Simulation summary

rVV10 run on Bi2Te3-type In2Te3, Ti atom occupying an In lattice site, 1 of 14 replaced finished: DOS near EF (about ±0.4 eV) = 0.417 states/eV per atom
AM05 run on LiLuSTe [#156], (11-20) face, 8.2 Å slab finished: electron affinity (EA) = 2.8 eV
DFT-PBEsol run on AlTi3 [#223] finished: DOS near EF (about ±0.4 eV) = 1.407 states/eV per atom
r2SCAN+SOC run on In2Pt3 [#194], Al atom occupying an In lattice site (site 1 of 3), 1 of 16 replaced (remark: doubtful: it includes the strain energy of another functional's geometry) finished: substitutional energy = -0.8 eV
MS1 run on CsCdAs [P4/nmm], (100) surface, 13.8 Å film finished: electron affinity (EA) = 2.2 eV
DFT (LDA) run on MgZn2-type ScTc2, Mg atom occupying a Sc lattice site, 1 of 12 replaced (remark: doubtful: it includes the strain energy of another functional's geometry) finished: substitutional energy = 1.0 eV
DFT (LDA) run on CGaMnMo [#164], (11-20) face, 7.4 Å slab finished: DOS near EF (about ±0.2 eV) = 0.620 states/eV per atom, spin polarisation near the Fermi level = -14.44 %, maximum local spin moment = 3.220 μB
DFT-r2SCAN run on IrSb [#194], (11-20) face, 8.0 Å slab finished: average nearest-neighbour interatomic distance = 2.610 Å, slab thickness d between the centres of the outermost atoms = 6.437 Å, closest atom–atom distance = 2.549 Å